wurtzite GaN (P63mc), K on Ga's site, charge +1, spin 3/2, about Cs symmetry, nucleus: Ga with 4 N at 1.95 Å, 2.79 Å from the atom with the most spin | r2SCAN on HSE06 geometries (remark: a state with opposed spins is lower; the ground state is unsure) | quadrupole coupling eQVzz/h of ⁶⁹Ga -1.07 MHz | net spin on the atom (in its Voronoi cell) -0.004 electrons